At the r²SCAN on HSE06 geometries level, aluminum substituting for hafnium complexed with niobium substituting for hafnium in m-hafnium dioxide (charge -1, spin 1/2, about C1 symmetry, nucleus: Al with 6 O at 1.85 to 2.11 Å, part of the defect, 3.77 Å from the atom with the most spin) (remark: the isotropic part lacks core polarization) shows an isotropic ²⁷Al hyperfine coupling a of 3.08 MHz and an axial ²⁷Al hyperfine coupling b (A∥ = a + 2b) of 0.48 MHz.

According to r²SCAN on HSE06 geometries, calcium substituting for aluminum complexed with germanium substituting for aluminum in α-aluminium oxide (charge -1, spin 1/2, about C3 symmetry, nucleus: Al with 6 O at 1.82 to 1.99 Å, 2.83 Å from the atom with the most spin, mean of 3 alike) (remark: this charge is never the stable one; the isotropic part lacks core polarization) has an isotropic ²⁷Al hyperfine coupling a of -4.05 MHz and an axial ²⁷Al hyperfine coupling b (A∥ = a + 2b) of 0.47 MHz.